DFT-r2SCAN gives W2TiSi2C5 [R3m] an enthalpy of formation of 0.11 eV per atom.